According to DFT (PBEsol), Ni<sub>3</sub>Al<sub>8</sub> (C2/m) has a density of states within about 0.4 eV of the Fermi level of 0.486 states/eV per atom.

At the OFR2 level, a neutral Se vacancy (3-fold site) in Pd<sub>5</sub>Se<sub>8</sub> (I-4m2) (26-atom supercell) shows a density of states within about 0.4 eV of the Fermi level of 0.455 states/eV per atom.

At the r2SCAN-L level, a neutral Ni-on-Pt antisite defect in Hf<sub>3</sub>Pt<sub>2</sub>NiAl<sub>3</sub> (P31m) (27-atom supercell) shows a density of states within about 0.4 eV of the Fermi level of 0.370 states/eV per atom.

At the MVS level, 9M-barium iridate shows a density of states within about 0.4 eV of the Fermi level of 0.371 states/eV per atom, a spin polarisation near the Fermi level of -38.98 % and a largest spin moment on one atom of 0.699 μB.

At the r2SCAN-L level, Ca<sub>4</sub>Fe<sub>4</sub>P<sub>4</sub>CN<sub>3</sub> (I4mm) shows a density of states within about 0.4 eV of the Fermi level of 0.455 states/eV per atom.

At the HSE06 hybrid DFT level, Cl substituting for S (4-fold site) in SnS (Amm2) (1 in 12) shows a density of states within about 0.4 eV of the Fermi level of 0.134 states/eV per atom.

At the r2SCAN meta-GGA level, LaCuAu<sub>2</sub> (Cmcm) shows a density of states within about 0.4 eV of the Fermi level of 0.444 states/eV per atom, a shear modulus (Hill average) of 25.37 GPa, a Young's modulus (Hill average) of 69.13 GPa, an energy of mixing from LaAu3 and LaCu3 in the P63/mmc structure of -30.03 meV/atom, a Poisson's ratio (Hill average) of 0.363 and a longitudinal speed of sound in a polycrystal of 3.203 km/s.

At the DFT-LDA level, a neutral Zr vacancy (next to 5 Te and 8 Zr) in Zr<sub>2</sub>Te (C2/m) (36-atom supercell) shows a density of states within about 0.4 eV of the Fermi level of 0.850 states/eV per atom.

According to r2SCAN+SOC, a Lu substitutional on Sc (4-fold site) in Sc<sub>5</sub>Si<sub>2</sub>Sb (Fmmm) (substituted fraction x = 1/20) has a density of states within about 0.4 eV of the Fermi level of 1.074 states/eV per atom.

According to DFT (PBEsol), a Ge substitutional on C in Zr<sub>3</sub>AlC<sub>2</sub> MAX phase (P6<sub>3</sub>/mmc) (doped with 6.25% germanium) has a density of states within about 0.4 eV of the Fermi level of 0.323 states/eV per atom.

At the DFT (PBEsol) level, Y<sub>8</sub>Zn<sub>2</sub>In (C2/m) shows a density of states within about 0.4 eV of the Fermi level of 0.942 states/eV per atom, a shear modulus (Hill average) of 29.37 GPa, a Young's modulus (Hill average) of 73.97 GPa, a Poisson's ratio (Hill average) of 0.259, a longitudinal speed of sound in a polycrystal of 4.080 km/s and a transverse speed of sound in a polycrystal of 2.326 km/s.

According to HSE06 hybrid DFT, a neutral Ir vacancy in Sr2IrAuIn4 (Amm2) (32-atom cell) has a density of states within about 0.4 eV of the Fermi level of 0.383 states/eV per atom.

At the MS0 level, YZr<sub>4</sub>Ru<sub>5</sub> (P4/mmm) shows a density of states within about 0.4 eV of the Fermi level of 0.275 states/eV per atom.

At the HSE06 hybrid DFT level, MgRhPdGa (F-43m) shows a density of states within about 0.4 eV of the Fermi level of 0.315 states/eV per atom.

At the vdW-DF-cx level, a Hf substitutional on Zr (next to 6 Cu and 6 P) in Zr<sub>3</sub>Fe<sub>2</sub>Cu<sub>2</sub>P<sub>4</sub> (P-3m1) (substituted fraction x = 1/9) shows a density of states within about 0.4 eV of the Fermi level of 0.491 states/eV per atom.

At the DFT-LDA level, rocksalt indium phosphide (Fm-3m) shows a density of states within about 0.4 eV of the Fermi level of 0.477 states/eV per atom.

According to DFT (PBEsol), a neutral Ca vacancy in Ca2Cu7Al3 (P2/m) (24-atom cell) has a density of states within about 0.4 eV of the Fermi level of 0.444 states/eV per atom.

At the SOGGA level, HfZr<sub>5</sub>Ga<sub>2</sub>O<sub>2</sub> (Amm2) shows a density of states within about 0.4 eV of the Fermi level of 0.553 states/eV per atom and an energy of mixing from Zr3GaO and Hf3GaO in the Cmcm structure of -1.113 meV/atom.

At the DFT (PBEsol) level, Pb substituting for Pt in NbPt2 (Immm) (1 in 18) shows a density of states within about 0.4 eV of the Fermi level of 0.522 states/eV per atom.

At the r2SCAN+rVV10 level, PtAl<sub>8</sub> (I4/mmm) shows a density of states within about 0.4 eV of the Fermi level of 0.370 states/eV per atom.

According to r2SCAN+D3(BJ), Hf<sub>4</sub>S<sub>3</sub>Se<sub>3</sub>Te<sub>2</sub> (P1) has a density of states within about 0.4 eV of the Fermi level of 0.147 states/eV per atom.

According to DFT (PBEsol), a neutral Mg vacancy in MgAu<sub>5</sub>As (P4/mmm) (28-atom supercell) has a density of states within about 0.4 eV of the Fermi level of 0.374 states/eV per atom.

According to r2SCAN meta-GGA, an O substitutional on C (site 2 of 2) in Y<sub>2</sub>C<sub>2</sub>Se (P-1) (substituted fraction x = 1/12) has a density of states within about 0.4 eV of the Fermi level of 0.265 states/eV per atom.

At the DFT (PBEsol) level, Pd substituting for Rh in La5Rh2Au (Fmmm) (1 in 8) shows a density of states within about 0.4 eV of the Fermi level of 1.099 states/eV per atom.

At the r2SCAN+D3(BJ) level, a neutral Ti vacancy (site 2 of 3) in TiCu2Al (P4mm) (48-atom cell) shows a density of states within about 0.4 eV of the Fermi level of 0.551 states/eV per atom.

According to DFT-LDA, Hf<sub>4</sub>FePt (P4/mcc) has a density of states within about 0.4 eV of the Fermi level of 1.057 states/eV per atom.

According to r2SCAN+SOC, a Ta substitutional on Ti in Ti<sub>2</sub>Ni<sub>2</sub>Ag (P4/mbm) (substituted fraction x = 1/12) has a density of states within about 0.4 eV of the Fermi level of 0.753 states/eV per atom.

According to HISS, a neutral Te vacancy (site 2 of 2) in Y<sub>8</sub>As<sub>3</sub>Te<sub>4</sub>Se (R-3m) (32-atom supercell) has a density of states within about 0.4 eV of the Fermi level of 0.341 states/eV per atom.

At the r2SCAN meta-GGA level, Ru<sub>2</sub>CoAl<sub>3</sub> (P4/nmm) shows a density of states within about 0.4 eV of the Fermi level of 0.615 states/eV per atom.

According to HSE06 hybrid DFT, a neutral Al vacancy (next to 4 Co, 3 Cu and 1 Ru) in RuCo<sub>2</sub>CuAl<sub>4</sub> (R-3m) (32-atom supercell) has a density of states within about 0.4 eV of the Fermi level of 0.391 states/eV per atom.

According to r2SCAN+SOC, Ba<sub>2</sub>Zn<sub>3</sub>Ga<sub>4</sub>Sn (P-4m2) has a density of states within about 0.4 eV of the Fermi level of 0.339 states/eV per atom.

At the r2SCAN meta-GGA level, Hf2Si (I4/mcm) shows a density of states within about 0.4 eV of the Fermi level of 0.391 states/eV per atom.